First-principles data

CoCuNiS4 [Imma] by HSE06 → DOS within ~0.4 eV of E_F 0.131 states/eV per atom
Co2CuTe4 [I41/amd], neutral copper self-interstitial, 28-atom cell by r2SCAN → DOS within ~0.4 eV of E_F 0.330 states/eV per atom
Ge4Si3Sn7 [Cm] by PBEsol → DOS within ~0.4 eV of E_F 0.139 states/eV per atom
Pd5SSc [P4/mmm] by r2SCAN+rVV10+SOC → DOS within ~0.4 eV of E_F 0.395 states/eV per atom